MoWS₄, two-dimensional (2D) nanosheet / PBE0@PBE / conduction band minimum below the vacuum level 3.34 eV
SnSSe, two-dimensional (2D) nanosheet / DFT (PBEsol) (remark: doubtful) / conduction band minimum below the vacuum level 5.20 eV
zirconium disulfide (ZrS₂), two-dimensional (2D) nanosheet, uniaxial strain of +4.8% in the sheet plane, transverse to the shortest primitive vector, no Poisson relaxation / HSE06@PBE / conduction band minimum below the vacuum level 4.73 eV
GaIn₃Se₃S, two-dimensional (2D) nanosheet / vdW-DF2 (remark: doubtful) / conduction band minimum below the vacuum level 4.57 eV
Sb4Se3Te3, sheet, +1.5% uniaxial strain along a shortest lattice vector / DFT (PBEsol) / conduction band minimum below the vacuum level 4.85 eV
Al₆TeSe₃S₂, two-dimensional (2D) nanosheet, with the lattice vectors of Ga₆TeSe₃S₂ / DFT (r2SCAN) (remark: doubtful) / conduction band minimum below the vacuum level 3.78 eV
Mo2SeTe3, sheet, +1% uniaxial strain in its plane, at right angles to a shortest lattice vector / RPBE (remark: doubtful) / conduction band minimum below the vacuum level 3.51 eV
AlSe, sheet / DFT (PBEsol) / conduction band minimum below the vacuum level 3.94 eV
GST124 (GeSb₂Te₄), two-dimensional (2D) nanosheet / HSEsol (remark: doubtful) / conduction band minimum below the vacuum level 4.71 eV
GeBiSbTe₄, two-dimensional (2D) nanosheet, uniaxial strain of +4% in the sheet plane, transverse to the shortest primitive vector, no Poisson relaxation / DFT-LDA / conduction band minimum below the vacuum level 4.72 eV
tin selenide (SnSe), two-dimensional (2D) nanosheet / DFT-LDA / conduction band minimum below the vacuum level 3.70 eV
HfZrS2Se2, sheet, -1.5% biaxial strain in its plane / DFT (PBE) / conduction band minimum below the vacuum level 5.23 eV
Hf₃S₅Te, two-dimensional (2D) nanosheet / PBE+SOC / conduction band minimum below the vacuum level 4.88 eV
Mo₂WS₆, two-dimensional (2D) nanosheet, in-plane strain: +0.8%, biaxial / DFT (PBEsol) / conduction band minimum below the vacuum level 4.22 eV
ZrSSe, two-dimensional (2D) nanosheet, in-plane strain: +0.8%, biaxial / DFT (PBEsol) (remark: doubtful) / conduction band minimum below the vacuum level 5.14 eV
GaInSSe, two-dimensional (2D) nanosheet, in-plane strain: +0.5%, biaxial / DFT (PBE) (remark: doubtful) / conduction band minimum below the vacuum level 4.76 eV
InBiSnTe₄, two-dimensional (2D) nanosheet / HSE06@PBE (remark: doubtful) / conduction band minimum below the vacuum level 4.43 eV
TiHfS₆, two-dimensional (2D) nanosheet, in-plane strain: -2%, biaxial / DFT (PBEsol) (remark: doubtful) / conduction band minimum below the vacuum level 5.30 eV
gallium telluride (GaTe), two-dimensional (2D) nanosheet, in-plane strain: -2.4%, biaxial / DFT-LDA / conduction band minimum below the vacuum level 3.90 eV
gallium(II) sulfide (GaS), two-dimensional (2D) nanosheet / DFT (PBE) / conduction band minimum below the vacuum level 3.91 eV
hafnium diselenide (HfSe₂), two-dimensional (2D) nanosheet / rVV10 / conduction band minimum below the vacuum level 4.98 eV
MoWSe₄, two-dimensional (2D) nanosheet, in-plane strain: +1%, biaxial / rSCAN / conduction band minimum below the vacuum level 4.10 eV
InGa5Te5Se, sheet, +1.5% biaxial strain in its plane / DFT (r2SCAN) (remark: doubtful) / conduction band minimum below the vacuum level 4.07 eV
aluminum iodide (AlI₃), two-dimensional (2D) nanosheet / DFT (r2SCAN) / conduction band minimum below the vacuum level 3.59 eV
lead sulfide (PbS), two-dimensional (2D) nanosheet / DFT (PBE) / conduction band minimum below the vacuum level 2.85 eV
La₂MnSe₂Te₂, two-dimensional (2D) nanosheet / DFT (r2SCAN) / conduction band minimum below the vacuum level 4.80 eV
W2TeSe3, sheet / HSE06@PBE (remark: doubtful) / conduction band minimum below the vacuum level 3.31 eV
HgBr2, sheet / DFT (PBE) / conduction band minimum below the vacuum level 4.99 eV
CaPb3I8, sheet, +3% biaxial strain in its plane / DFT (PBE) / conduction band minimum below the vacuum level 3.93 eV
Ge2S3Se, sheet / DFT (PBE) (remark: doubtful) / conduction band minimum below the vacuum level 5.81 eV
W3S5Te, sheet / DFT (r2SCAN) (remark: doubtful) / conduction band minimum below the vacuum level 3.26 eV
molybdenum diselenide (MoSe₂), two-dimensional (2D) nanosheet / hybrid DFT (HSE06) / conduction band minimum below the vacuum level 3.64 eV